Computed values

DFT-PBEsol predicts that the (100) monoclinic Ti-Ir-Au compound TiIrAu surface (C2/m, #12) (t_film = 8.7 Å) has a workfunction of 4.84 eV.

TM predicts that a (001)-cut slab of scandium zirconium nitride (Sc2ZrN3) (~10 Å thick ({110} of the parent cubic lattice), outermost Sc replaced by Al) has a workfunction of 4.48 eV.

DFT-PBEsol gives the (110) orthorhombic V-Rh compound V2Rh3 surface (Immm, #71) (t_film = 8.6 Å) a workfunction of 4.85 eV.

DFT-PBEsol gives the (110) surface of MoRh2Zn (P4/mmm) (5.9 Å film) a workfunction of 4.76 eV.

rev-vdW-DF2 predicts that the (010) orthorhombic Ba-Sr-Pd compound Ba2SrPd surface (Immm, #71) (t_film = 6.1 Å) has a workfunction of 2.35 eV.

DFT (LDA) gives the (110) surface of Mg3IrAu2 (P4/mmm) (13.4 Å film) a workfunction of 4.45 eV.

DFT-HSE06 predicts that the (001) surface plane of orthorhombic hafnium zirconium copper silicide (HfZrCuSi4) (Cmcm, #63) (t_film = 5.5 Å) has a workfunction of 4.37 eV.

DFT-r2SCAN gives the (100) surface plane of tetragonal lutetium manganese germanide (LuMn2Ge2) (I4/mmm, #139) (t_film = 3.8 Å) (remark: doubtful) a workfunction of 4.19 eV.